{"compound": "tetragonal V7Ge", "space_group": "I4/mmm, No. 139", "system": "neutral vanadium vacancy (site 1 of 3), Ge-rich environment, 32 atoms per supercell", "method": "PET-OMAD-S (machine-learned potential)", "defect formation enthalpy ΔH_f [eV]": 1.29}